According to r²SCAN+rVV10 with HSE06 band edges, Pb on Sb's site in BiSbTe3 [P2/m] (an ordered alloy, with the pure elements as reservoirs) (remark: an unsure finite-size correction; not checked against measurements) has an energy of defect formation with the Fermi level at the gap centre of -0.67 eV and a most stable charge state with the Fermi level at midgap of -1 e.
According to r²SCAN with HSE06 band edges, B on the As site in Al8SbAs7 [F-43m] (chemically ordered alloy, 4b position with a first shell of 4 Al at a mean radius of 2.48 Å, each μ fixed at its elemental-phase value) (remark: not checked against measurements) has an energy of defect formation with the Fermi level at the gap centre of 3.38 eV and a most stable charge state with the Fermi level at midgap of -2 e.
According to rev-vdW-DF2 with HSE06 band edges, Ni on the Mg site in MgZn3Se4 [P-43m] (chemically ordered alloy, elemental reservoirs (Δμi = 0 for all species)) (remark: not checked against measurements) has an energy of defect formation with the Fermi level at the gap centre of 2.90 eV and a most stable charge state with the Fermi level at midgap of 0.00 e.
According to r²SCAN+rVV10 with HSE06 band edges, Er on Cd's site in Mg3CdTe4 [P-43m] (an ordered alloy, with the pure elements as reservoirs) (remark: the guest's 4f shell is frozen; not checked against measurements) has an energy of defect formation with the Fermi level at the gap centre of -1.57 eV and a most stable charge state with the Fermi level at midgap of 1 e.
According to r²SCAN+rVV10 with HSE06 band edges, a Pd interstitial in zinc blende CdTe [F-43m] (Δμi = 0 for all elements, relative to the elemental phases) (remark: a lower state may be missing; not checked against measurements) has an energy of defect formation with the Fermi level at the gap centre of 0.75 eV and a most stable charge state with the Fermi level at midgap of 0.00 e.
At the rev-vdW-DF2 with HSE06 band edges level, Li on the Ta site in orthorhombic Ta3N5 (substitutional on Wyckoff site 4c, surrounded by 6 nitrogen atoms at a mean 2.08 Å, atoms taken from and returned to the pure elements) (remark: not checked against measurements) shows an energy of defect formation with the Fermi level at the gap centre of 4.92 eV and a most stable charge state with the Fermi level at midgap of 1 e.
At the rev-vdW-DF2 with HSE06 band edges level, Ir on the Nb site in trigonal LiNbO3 (Δμi = 0 for all elements, relative to the elemental phases) (remark: not checked against measurements) shows an energy of defect formation with the Fermi level at the gap centre of 8.10 eV and a most stable charge state with the Fermi level at midgap of 0.00 e.
At the HSE06 level, Ba on Ga's site in Ga7AlAs8 [F-43m] (an ordered alloy, on the 24g site with 4 As neighbours at a mean 2.46 Å, with the pure elements as reservoirs) (remark: not checked against measurements) shows an energy of defect formation with the Fermi level at the gap centre of 1.69 eV, a most stable charge state with the Fermi level at midgap of -1 e, a formation energy in the 0 charge state with the Fermi level at the valence band maximum of 1.76 eV and a formation energy in the -1 charge state with the Fermi level at the valence band maximum of 2.44 eV.
At the HSE06 level, Sc on the Zn site in cubic ZnTe (Δμi = 0 for all elements, relative to the elemental phases) (remark: a hybrid suits this metal reservoir poorly; not checked against measurements) shows an energy of defect formation with the Fermi level at the gap centre of -0.58 eV, a most stable charge state with the Fermi level at midgap of 1 e, a formation energy in the +1 charge state with the Fermi level at the valence band maximum of -1.74 eV and a formation energy in the 0 charge state with the Fermi level at the valence band maximum of -0.02 eV.
At the HSE06 level, Be on the Ca site in fluorite CaF2 (Δμi = 0 for all elements, relative to the elemental phases) (remark: not checked against measurements) shows an energy of defect formation with the Fermi level at the gap centre of 3.60 eV, a most stable charge state with the Fermi level at midgap of 0.00 e, a formation energy in the 0 charge state with the Fermi level at the valence band maximum of 3.60 eV and a formation energy in the -2 charge state with the Fermi level at the valence band maximum of 21.75 eV.
At the rev-vdW-DF2 with HSE06 band edges level, a Zn interstitial in rhombohedral Bi2Te3 [R-3m] (Δμi = 0 for all elements, relative to the elemental phases) (remark: a lower state may be missing; not checked against measurements) shows an energy of defect formation with the Fermi level at the gap centre of 0.16 eV and a most stable charge state with the Fermi level at midgap of 2 e.
At the r²SCAN with HSE06 band edges level, a P interstitial in InAl3As4 [P-43m] (chemically ordered alloy, elemental reservoirs (Δμi = 0 for all species)) (remark: a lower state may be missing; not checked against measurements) shows an energy of defect formation with the Fermi level at the gap centre of 2.89 eV and a most stable charge state with the Fermi level at midgap of 1 e.
At the HSE06 level, Gd on Zn's site in zinc-blende ZnS [F-43m] (with the pure elements as reservoirs) (remark: the guest's 4f shell is frozen; not checked against measurements) shows an energy of defect formation with the Fermi level at the gap centre of -1.55 eV, a most stable charge state with the Fermi level at midgap of 1 e and a formation energy in the +1 charge state with the Fermi level at the valence band maximum of -3.23 eV.
At the r²SCAN with HSE06 band edges level, a Na interstitial in PbZrO3 [Pbam] (Δμi = 0 for all elements, relative to the elemental phases) (remark: a lower state may be missing; not checked against measurements) shows an energy of defect formation with the Fermi level at the gap centre of 0.01 eV and a most stable charge state with the Fermi level at midgap of 1 e.
At the rev-vdW-DF2 with HSE06 band edges level, Pt on the Al site in AlSb [F-43m] (Δμi = 0 for all elements, relative to the elemental phases) (remark: not checked against measurements) shows an energy of defect formation with the Fermi level at the gap centre of 1.50 eV and a most stable charge state with the Fermi level at midgap of -1 e.
At the HSE06 level, Pd on the Ga site in CuAu-I GaAlAs2 (chemically ordered alloy, elemental reservoirs (Δμi = 0 for all species)) (remark: a hybrid suits this metal reservoir poorly; not checked against measurements) shows an energy of defect formation with the Fermi level at the gap centre of 1.96 eV, a most stable charge state with the Fermi level at midgap of -1 e, a formation energy in the +1 charge state with the Fermi level at the valence band maximum of 1.98 eV, a formation energy in the 0 charge state with the Fermi level at the valence band maximum of 2.22 eV, a formation energy in the -1 charge state with the Fermi level at the valence band maximum of 2.89 eV and a formation energy in the -2 charge state with the Fermi level at the valence band maximum of 4.24 eV.
According to rev-vdW-DF2 with HSE06 band edges, Pd on the Hf site in HfZrO4 [P2_1] (chemically ordered alloy, elemental reservoirs (Δμi = 0 for all species)) (remark: not checked against measurements) has an energy of defect formation with the Fermi level at the gap centre of 9.83 eV and a most stable charge state with the Fermi level at midgap of -2 e.
At the r²SCAN+rVV10 with HSE06 band edges level, Bi on the As site in alpha-As2Te3 (4i site, CN = 3 (Te), d_avg = 2.67 Å, each μ equal to that of the pure element) (remark: not checked against measurements) shows an energy of defect formation with the Fermi level at the gap centre of -0.51 eV and a most stable charge state with the Fermi level at midgap of 0.00 e.
At the r²SCAN with HSE06 band edges level, a K interstitial in InAl7N8 [Cm] (chemically ordered alloy, elemental reservoirs (Δμi = 0 for all species)) (remark: a lower state may be missing; not checked against measurements) shows an energy of defect formation with the Fermi level at the gap centre of 7.39 eV and a most stable charge state with the Fermi level at midgap of 1 e.
According to r²SCAN with HSE06 band edges, Cr on the Ce site in cubic CeO2 (Δμi = 0 for all elements, relative to the elemental phases) (remark: not checked against measurements) has an energy of defect formation with the Fermi level at the gap centre of 6.62 eV and a most stable charge state with the Fermi level at midgap of 2 e.